DFT results

| Formula | Symmetry | System | Functional | E_vac − E_VBM [eV] |
|---|---|---|---|---|
| Cd2Ba5Sb4O2 (001) surface | C2/m | terminated by Cd over Sb, from the bulk band edges | r²SCAN+rVV10 | 3.87 |
| GeVO4 (110) surface | Cmmm | terminated by O over V, from the bulk band edges | r²SCAN+U | 6.85 |